HISS gives monoclinic In3Ga2P2Sb3 (space group C2) (+1.6% biaxial strain in the (010) plane, other dimensions held) a calculated band gap of 1.1 eV.
BLYP predicts that hexagonal intermetallic BaLaZn4 (space group P6/mmm) has a density of states within about 0.4 eV of the Fermi level of 0.856 states/eV per atom.
rVV10 gives trigonal Hf2TiSe4Te2 (space group P3m1) (+6.75% shear strain between [11-20] and [0001]) (remark: without LO-TO splitting) a highest zone-center phonon frequency of 265 cm-1.
DFT (PBEsol) predicts that Zr2CN (space group Pmmn) has a formation energy of -1.5 eV/atom.